crystal & space group & case & theory & remark & local p-channel spin population (PAW-sphere projection) [electrons] \\
\hline
α-quartz SiO2 & P3221 & Mg on Si's site next to P on Si's site, charge 0, spin 1/2, about C1 symmetry, nucleus: O with 2 Si at 1.60 to 1.62 Å, 2.57 Å from the atom with the most spin & HSE06 hybrid DFT & HSE06, which gave the structure, may spread the hole too far & 0.049 \\
anatase TiO2 & I41/amd & N on O's site, charge 0, spin 1/2, about C2v symmetry, nucleus: O with 3 Ti at 1.93 to 1.99 Å, 2.75 Å from the atom with the most spin, mean of 4 alike & HSE06 hybrid DFT & this charge is never the stable one & 0.029 \\
monoclinic HfO$_2$ & No. 14 & N–N complex (N$_{i}$–N$_{i}$), charge -1, spin 1/2, about Ci symmetry, nucleus: N with 1 N at 1.16 Å and 3 Hf at 2.12 to 2.82 Å, part of the defect and with the most spin, mean of 2 alike & HSE06 hybrid DFT & - & 0.225 \\
ZnGaInO$_4$ & No. 10 & substitutional Hg impurity at the Ga site (Hg$_{Ga}$), Ga and Zn ordered in rows, charge 0, spin 1/2, about Cs symmetry, nucleus: O with 2 Zn at 1.94 Å, 1 Ga at 2.02 Å and 1 Hg at 2.20 Å, 2.72 Å from the atom with the most spin & HSE06 hybrid DFT & - & 0.118 \\